{"formula": "NH2/NH-terminated amorphous Si3N4 (4.3 NH2/nm², 4.3 NH/nm²)", "case": "reaction N-H* + Mo(MeCp)(CO)2(NO) → N-Mo(CO)2(NO)* + MeCpH (Mo(MeCp)(CO)2(NO) = dicarbonyl(methylcyclopentadienyl)(nitrosyl)molybdenum), in-plane cell area 1.16 nm², pressure of the gas 10 Pa", "xc": "transition-state theory on optB88-vdW//r2SCAN+rVV10", "remark": "r2SCAN+rVV10 missed its lab check on sticking probabilities; its edge-sharing tetrahedra may be unusually reactive; one patch of a glass that a learned potential made; the slab has a lower form; with estimated vibrations", "lg(r_net / s⁻¹) per site, competing pathways excluded, T = 150 °C": -7.1, "lg(r_net / s⁻¹) per site, competing pathways excluded, T = 250 °C": -6.2, "lg(r_net / s⁻¹) per site, competing pathways excluded, T = 350 °C": -5.5, "lg(r_net / s⁻¹) per site, competing pathways excluded, T = 450 °C": -5.1}
{"formula": "native copper oxide modeled as Cu2O(100) with 5.6 bridging OH nm⁻²", "case": "reaction O-H* + hexyne → O-(hexyne·H)* (hexyne = 3-hexyne), in-plane cell area 1.43 nm², pressure of the gas 10 Pa", "xc": "transition-state theory on r2SCAN+rVV10", "remark": "this method missed its lab check on sticking probabilities; a lower path may exist", "lg(r_net / s⁻¹) per site, competing pathways excluded, T = 150 °C": -6.9, "lg(r_net / s⁻¹) per site, competing pathways excluded, T = 250 °C": -5.9, "lg(r_net / s⁻¹) per site, competing pathways excluded, T = 350 °C": -5.1, "lg(r_net / s⁻¹) per site, competing pathways excluded, T = 450 °C": -4.6}
{"formula": "bare Mo(110) surface", "case": "reaction MoO2Br2 → MoO2Br* + Br* at a full inhibitor layer of acetylacetone (enol) (bound by Hacac → C5H7O2* + ½ H2; 3.3 per nm²), in-plane cell area 1.54 nm², pressure of the gas 10 Pa", "xc": "transition-state theory on r2SCAN+rVV10", "remark": "not checked against measurements; from a constrained structure, not a true saddle; the adsorbed precursor is ionized, so this holds only at about one per cell; the inhibitors move aside, over an unknown barrier; the top may be a constrained point on the way into the layer; with estimated vibrations", "lg(r_net / s⁻¹) per site, competing pathways excluded, T = 250 °C": -12.2, "lg(r_net / s⁻¹) per site, competing pathways excluded, T = 400 °C": -9.8, "lg(r_net / s⁻¹) per site, competing pathways excluded, T = 550 °C": -8.1}
{"formula": "bare Cu(111)", "case": "reaction HfCp(NMe2)3 → C11H22HfN3* + H* (by C-H scission; HfCp(NMe2)3 = (cyclopentadienyl)tris(dimethylamido)hafnium) at a full inhibitor layer of 1-octanethiol (bound by OctSH → C8H17S* + ½ H2; 6.1 per nm²), 1.48 nm² cell, gas at 10 Pa", "xc": "transition-state theory on rev-vdW-DF2//r2SCAN+rVV10", "remark": "not checked against measurements; a structure isn't fully relaxed; a surface atom is drawn up, over an unknown barrier; from a constrained structure, not a true saddle; its electronic state is in doubt; the final products' energy is unknown; with estimated vibrations", "lg(r_net / s⁻¹) per site, competing pathways excluded, T = 150 °C": -51.0, "lg(r_net / s⁻¹) per site, competing pathways excluded, T = 250 °C": -41.7, "lg(r_net / s⁻¹) per site, competing pathways excluded, T = 350 °C": -35.4}
{"formula": "a-SiO2 with a surface OH coverage of 4.1 per nm²", "case": "reaction O-H* + Ru(EtCp)2 → O-Ru(EtCp)* + EtCpH (Ru(EtCp)2 = bis(ethylcyclopentadienyl)ruthenium) at a full inhibitor layer of pivalic acid (bound by tBuCOOH + OH* → C5H9O2* + H2O; 2.8 per nm²), less one molecule per cell,, in-plane cell area 1.45 nm², pressure of the gas 10 Pa", "xc": "transition-state theory on rev-vdW-DF2//r2SCAN+rVV10", "remark": "not checked against measurements; an unconfirmed saddle; one patch of a glass that a learned potential made; the separated products may be too high; the slab has a lower form; with estimated vibrations", "lg(r_net / s⁻¹) per site, competing pathways excluded, T = 150 °C": -21.2, "lg(r_net / s⁻¹) per site, competing pathways excluded, T = 250 °C": -16.9, "lg(r_net / s⁻¹) per site, competing pathways excluded, T = 350 °C": -14.1}
{"formula": "(3 NH2 + 1 NH3) per 4 top Al atoms on AlN(0001)", "case": "reaction N-H* + MoF6 → N-MoF5* + HF, in-plane cell area 1.00 nm², pressure of the gas 10 Pa", "xc": "transition-state theory on HSE06-D3(BJ)//r2SCAN+rVV10", "remark": "r2SCAN+rVV10 missed its lab check on sticking probabilities; a lower path may exist; a proton moves first, over the path's highest saddle; includes a surface proton's move; other bonds change too; the polar slab has an unscreened field", "lg(r_net / s⁻¹) per site, competing pathways excluded, T = 150 °C": -3.1, "lg(r_net / s⁻¹) per site, competing pathways excluded, T = 250 °C": -2.7, "lg(r_net / s⁻¹) per site, competing pathways excluded, T = 350 °C": -2.4, "lg(r_net / s⁻¹) per site, competing pathways excluded, T = 450 °C": -2.1}
{"formula": "bare Ru(0001) surface", "case": "reaction Ru(chd)(CO)3 → Ru(chd)(CO)2* + CO* (Ru(chd)(CO)3 = tricarbonyl(1,3-cyclohexadiene)ruthenium) at a full inhibitor layer of trimethoxy(propyl)silane (bound by Si(nPr)(OMe)3 → SiC6H15O3* + ½ H2; 1.9 per nm²), less one molecule per cell,, in-plane cell area 1.57 nm², pressure of the gas 10 Pa", "xc": "transition-state theory on r2SCAN+rVV10", "remark": "not checked against measurements; an unconfirmed saddle; with estimated vibrations", "lg(r_net / s⁻¹) per site, competing pathways excluded, T = 150 °C": 4.2, "lg(r_net / s⁻¹) per site, competing pathways excluded, T = 250 °C": 4.2, "lg(r_net / s⁻¹) per site, competing pathways excluded, T = 350 °C": 4.1}
{"formula": "bare W(110)", "case": "reaction Hf(MeCp)2Me(OMe) → Hf(MeCp)2(OMe)* + Me* (Hf(MeCp)2Me(OMe) = methoxo(methyl)bis(methylcyclopentadienyl)hafnium) at a full inhibitor layer of acetylacetone (enol) (bound by Hacac → C5H7O2* + ½ H2; 2.7 per nm²), less one molecule per cell,, 1.48 nm² cell, gas at 10 Pa", "xc": "transition-state theory on rev-vdW-DF2//r2SCAN+rVV10", "remark": "not checked against measurements; no saddle was found; the product can fall back, so it assumes a further step that takes 1 s; the products lie above the transition state; with estimated vibrations", "lg(r_net / s⁻¹) per site, competing pathways excluded, T = 150 °C": -14.7, "lg(r_net / s⁻¹) per site, competing pathways excluded, T = 250 °C": -14.7, "lg(r_net / s⁻¹) per site, competing pathways excluded, T = 350 °C": -15.1}
{"formula": "a-HfO2 with a surface OH coverage of 6.7 per nm²", "case": "reaction [C6H6N]* + HfCp2Me2 → Me* + [C6H6N]Hf(C5H5)2Me (HfCp2Me2 = bis(cyclopentadienyl)dimethylhafnium) at a full inhibitor layer of aniline (bound by aniline + OH* → C6H6N* + H2O; 4.2 per nm²), in-plane cell area 1.19 nm², pressure of the gas 10 Pa", "xc": "transition-state theory on HSE06-D3(BJ)//r2SCAN+rVV10", "remark": "not checked against measurements; one patch of a glass that a learned potential made; with estimated vibrations", "lg(r_net / s⁻¹) per site, competing pathways excluded, T = 150 °C": -24.1, "lg(r_net / s⁻¹) per site, competing pathways excluded, T = 250 °C": -20.0, "lg(r_net / s⁻¹) per site, competing pathways excluded, T = 350 °C": -17.2}
{"formula": "TiN(100) (clean surface)", "case": "reaction [C2H6N]* + Mo(C6H6)2 → [C2H6N]Mo(C6H6)* + C6H6 at a full inhibitor layer of bis(dimethylamino)dimethylsilane (bound by SiMe2(NMe2)2 → SiC4H12N* + C2H6N*; 1.1 per nm²), in-plane cell area 1.78 nm², pressure of the gas 10 Pa", "xc": "transition-state theory on optB88-vdW//r2SCAN+rVV10", "remark": "not checked against measurements; a structure isn't fully relaxed; from a constrained structure, not a true saddle; its electronic state is in doubt; other bonds change too; the true top may be higher; with estimated vibrations", "lg(r_net / s⁻¹) per site, competing pathways excluded, T = 150 °C": -14.6, "lg(r_net / s⁻¹) per site, competing pathways excluded, T = 250 °C": -11.8, "lg(r_net / s⁻¹) per site, competing pathways excluded, T = 350 °C": -9.8}
{"formula": "Si(100)-(2×1), with one H on each dimer atom", "case": "reaction Si-H* + TiI4 → Si-I* + TiHI3, 1.18 nm² cell, gas at 10 Pa", "xc": "transition-state theory on HSE06-D3(BJ)//r2SCAN+rVV10", "remark": "r2SCAN+rVV10 missed its lab check on sticking probabilities", "lg(r_net / s⁻¹) per site, competing pathways excluded, T = 150 °C": -3.3, "lg(r_net / s⁻¹) per site, competing pathways excluded, T = 250 °C": -2.5, "lg(r_net / s⁻¹) per site, competing pathways excluded, T = 350 °C": -2.3, "lg(r_net / s⁻¹) per site, competing pathways excluded, T = 450 °C": -2.1}
{"formula": "a-Ta2O5 with a surface OH coverage of 4.7 per nm²", "case": "reaction O-H* + HfCl4 → O-HfCl3* + HCl at a full inhibitor layer of (dimethylamino)trimethylsilane (bound by SiMe3(NMe2) + H* → SiC3H9* + C2H7N; 3.9 per nm²), less one molecule per cell,, in-plane cell area 1.27 nm², pressure of the gas 10 Pa", "xc": "transition-state theory on r2SCAN+rVV10", "remark": "not checked against measurements; one patch of a glass that a learned potential made; the slab has a lower form; with estimated vibrations", "lg(r_net / s⁻¹) per site, competing pathways excluded, T = 150 °C": -2.0, "lg(r_net / s⁻¹) per site, competing pathways excluded, T = 250 °C": -1.8, "lg(r_net / s⁻¹) per site, competing pathways excluded, T = 350 °C": -1.5}
{"formula": "a-TiO2 with a surface OH coverage of 4.1 per nm²", "case": "reaction O-H* + MoCl5 → O-MoCl4* + HCl at a full inhibitor layer of ethanol (bound by EtOH + OH* → C2H5O* + H2O; 4.1 per nm²), less one molecule per cell,, in-plane cell area 1.46 nm², pressure of the gas 10 Pa", "xc": "transition-state theory on optB88-vdW//r2SCAN+rVV10", "remark": "not checked against measurements; from a constrained structure, not a true saddle; one patch of a glass that a learned potential made; other bonds change too; the products lie above the transition state; with estimated vibrations", "lg(r_net / s⁻¹) per site, competing pathways excluded, T = 250 °C": 2.2, "lg(r_net / s⁻¹) per site, competing pathways excluded, T = 400 °C": 1.5, "lg(r_net / s⁻¹) per site, competing pathways excluded, T = 550 °C": 1.0}
{"formula": "(0001) surface of wurtzite CoO bearing 5.7 bridging OH groups per square nanometre, representing cobalt native oxide", "case": "reaction O-H* + Hf(NMe2)4 → O-Hf(NMe2)3* + HNMe2 (Hf(NMe2)4 = tetrakis(dimethylamido)hafnium) at a full inhibitor layer of acetic acid (bound by AcOH + OH* → C2H3O2* + H2O; 5.7 per nm²), less one molecule per cell,, in-plane cell area 1.40 nm², pressure of the gas 10 Pa", "xc": "transition-state theory on HSE06-D3(BJ)//r2SCAN+rVV10", "remark": "not checked against measurements; with estimated vibrations", "lg(r_net / s⁻¹) per site, competing pathways excluded, T = 150 °C": -17.4, "lg(r_net / s⁻¹) per site, competing pathways excluded, T = 250 °C": -15.5, "lg(r_net / s⁻¹) per site, competing pathways excluded, T = 350 °C": -14.1}
{"formula": "Mo native oxide, modeled as a-MoO3 with 4.1 OH/nm²", "case": "reaction [C2H3O2]* + HfCl4 → Cl* + [C2H3O2]HfCl3* at a full inhibitor layer of acetic acid (bound by AcOH + OH* → C2H3O2* + H2O; 4.1 per nm²), in-plane cell area 1.46 nm², pressure of the gas 10 Pa", "xc": "transition-state theory on r2SCAN+rVV10", "remark": "not checked against measurements; a lower path may exist; a structure isn't fully relaxed; a surface atom is drawn up, over an unknown barrier; from a constrained structure, not a true saddle; in the adsorbed product the ligand only bridges to the surface; one patch of a glass that a learned potential made; other bonds change too; the product can fall back, so it assumes a further step that takes 1 s; the reference layer relaxed to a lower form; with estimated vibrations", "lg(r_net / s⁻¹) per site, competing pathways excluded, T = 150 °C": -1.8, "lg(r_net / s⁻¹) per site, competing pathways excluded, T = 250 °C": -1.8, "lg(r_net / s⁻¹) per site, competing pathways excluded, T = 350 °C": -3.6}
{"formula": "a-Si2N2O with NH2, OH and NH surface densities of 1.7, 3.4 and 3.4 nm⁻²", "case": "reaction N-H* + Si3H8 → N-SiH(SiH3)2* + H2, in-plane cell area 1.18 nm², pressure of the gas 10 Pa", "xc": "transition-state theory on r2SCAN+rVV10", "remark": "this method missed its lab check on sticking probabilities; its edge-sharing tetrahedra may be unusually reactive; one patch of a glass that a learned potential made; the slab has a lower form; with estimated vibrations", "lg(r_net / s⁻¹) per site, competing pathways excluded, T = 150 °C": -14.6, "lg(r_net / s⁻¹) per site, competing pathways excluded, T = 250 °C": -12.1, "lg(r_net / s⁻¹) per site, competing pathways excluded, T = 350 °C": -10.4, "lg(r_net / s⁻¹) per site, competing pathways excluded, T = 450 °C": -9.1}